Formula	Case	Method	Shortest bond from adsorbate O to surface Mo [Å]	C-C bond length within the adsorbate [Å]	C-O bond length within the adsorbate [Å]
CH$_{3}$CH(CH$_{3}$)OH(ad) on a Mo(110) slab preloaded with 2.3 C5H4Et groups per nm²	1.75 nm² cell	rev-vdW-DF2	2.29	1.52	1.46